HSE06+D3(BJ) run on C₄H₆Se₄ (P2₁/c, #14), using the C₄H₆S₄ cell parameters finished: theoretical band gap E_g = 0.9 eV